Crystal  Method  Remark  Binding energy of the free neutral atom to the sheet (positive if bound) [eV]
Al adatom on free-standing monolayer 2H-WS2  r2SCAN+rVV10  depends on the cell's size; not checked against measurements  1.18
Pt adatom on free-standing monolayer 2H-MoS2  r2SCAN+rVV10  not checked against measurements  3.12
an adatom of Pd on free-standing monolayer 2H-WSe2  r2SCAN+rVV10  not checked against measurements  2.26
an adatom of Ni on free-standing monolayer 1T-SnSe2  r2SCAN+rVV10  not checked against measurements  4.51
H adatom on freestanding monolayer 1T-HfSe2  r2SCAN+rVV10  depends on the cell's size; not checked against measurements  1.16
an adatom of Cr on free-standing monolayer 2H-MoTe2  r2SCAN+rVV10  the same atoms are lower as another defect; not checked against measurements  1.13
an adatom of Mg on free-standing monolayer h-BN  r2SCAN+rVV10  not checked against measurements  0.14
an adatom of In on free-standing monolayer 1T-HfS2  rev-vdW-DF2  depends on the cell's size; not checked against measurements  2.34
Te adatom defect in free-standing monolayer GaTe  rev-vdW-DF2  not checked against measurements  1.32
Na adatom on freestanding monolayer 1T-SnS2  r2SCAN+rVV10  depends on the cell's size; not checked against measurements  2.50